Task: estimate the r²SCAN+rVV10 result for SrPb₂US₆ in No. 146.
Answer: Pb 6s PDOS per atom integrated over occupied states 1.9, occupied Pb 6s band center relative to the valence band maximum -6.38 eV, Pb 6p PDOS per atom integrated over occupied states 1.5, U 6d PDOS per atom integrated over occupied states 2.8, U 5f PDOS per atom integrated over occupied states 2.8 and occupied U 5f band center relative to the valence band maximum -1.15 eV

Q: What does r²SCAN+U give for CdCoTeO₆ in No. 163?
A: The conduction-band density-of-states effective mass is 7.6 m_0, the effective density of states at the conduction band edge at 300 K is 5.3e+20 per cm³, the E(next same-spin CB) − E(lowest CB) is 0.00 eV, the effective mass of a hole (m*_h) is 7.4 m_0, the m_h* (DOS) is 13 m_0 and the effective density of states in the valence band at 300 K is 1.1e+21 per cm³.

Task: estimate the r²SCAN+rVV10 result for C22H22O4 in P-1.
Answer: elastic stiffness constant C24 -0.2 GPa, elastic stiffness constant C25 1.7 GPa, elastic stiffness constant C26 -1.2 GPa, elastic stiffness constant C34 2.4 GPa, elastic stiffness constant C35 -8.9 GPa and elastic stiffness constant C36 0.4 GPa

Q: What does HSE06 give for Sr2Pb2HoCu3O8 in P21/c (remark: 4f moments left out)?
A: The highest Cu on-site moment magnitude within atom-centered spheres is 0.68 Bohr magnetons.

Task: estimate the r²SCAN+rVV10 result for Rb₂TcI₄Br₂ in No. 139.
Answer: modulus of the Tc atomic spin moment with SO coupling 2.20 Bohr magnetons

Task: estimate the r²SCAN+SOC result for Cs₂Bi₂Ga₂O₇ in No. 164.
Answer: hole-band spin splitting 0.00 meV, linear spin-splitting coefficient for holes 0.00 eV Å, CB spin splitting 0.00 meV and SOC-induced spin-splitting parameter α (conduction band) 0.00 eV Å

Q: What does r2SCAN give for Zn₇GaAl₄ in No. 164?
A: The Zn 3d PDOS per atom integrated over occupied states is 10, the occupied Zn 3d band centre relative to E_F is -7.95 eV, the Ga 4s PDOS per atom integrated over occupied states is 1.3, the occupied Ga 4s band centre relative to E_F is -6.04 eV, the Ga 4p PDOS per atom integrated over occupied states is 2.5 and the occupied Ga 4p band centre relative to E_F is -4.56 eV.

Q: What does r2SCAN give for Rb₂Zn(N₃)₄ in No. 29?
A: The VB1–VB2 splitting is 0.00 eV.

Task: estimate the r²SCAN+U result for CrV₂O₄ in No. 88.
Answer: valence-band hole effective mass within the ab plane 3.6 m_0 and c-axis hole effective mass 7.0 m_0

Task: estimate the r2SCAN result for PtCuAl₃ in No. 11.
Answer: nearest-neighbour bond length d(Cu–Al) 2.49 Å and nearest-neighbour bond length d(Pt–Al) 2.51 Å

Task: estimate the r²SCAN+rVV10 result for molybdic oxide-II in No. 11.
Answer: electron effective mass parallel to the layers 0.73 m_0, conduction-band density-of-states effective mass 2.6 m_0, effective density of states at the conduction band edge at 300 K 1.1e+20 per cm³, energy separation between the two lowest conduction bands 0.05 eV, effective mass of a hole (m*_h) 1.8 m_0 and in-plane hole effective mass m*_h,∥ 1.2 m_0

Task: estimate the r²SCAN+rVV10 result for C10H10F2N6O6 in P21/c.
Answer: electron effective mass at 13° from the normal to the ab plane 5.5 m_0, b-axis electron effective mass 8.4 m_0 and m_e* (13° from [100]) 9.3 m_0

Q: What does r2SCAN give for Y₂Pd₄Zn₅ in No. 69?
A: The mean atoms-in-molecules (AIM) charge on Y is 1.77 e, the mean atoms-in-molecules (AIM) charge on Pd is -0.92 e and the mean atoms-in-molecules (AIM) charge on Zn is 0.03 e.

Task: estimate the r2SCAN result for TiCo₃Al₂ in No. 65.
Answer: plasma energy ħω_p 3.68 eV, square root of the mean-square Fermi velocity 4.78 ×10⁵ m/s, λ × ρ_0 17.8 ×10⁻¹⁶ Ω m², plasma frequency along the direction where it is lowest 1.23 eV, largest principal value of ω_p 4.44 eV and product of bulk resistivity and mean free path (ρ_0λ) along the optimal axis 12.3 ×10⁻¹⁶ Ω m²

Task: estimate the r2SCAN result for In₆SnBi in No. 123.
Answer: electronic density of states at the Fermi level N(E_F) 0.44 per eV per atom

Q: What does r2SCAN give for Sr₃Ce₃NpN₈ in No. 166?
A: The mean atoms-in-molecules (AIM) charge on Sr is 1.47 e, the mean atoms-in-molecules (AIM) charge on Ce is 2.02 e, the mean atoms-in-molecules (AIM) charge on Np is 2.26 e and the mean atoms-in-molecules (AIM) charge on N is -1.59 e.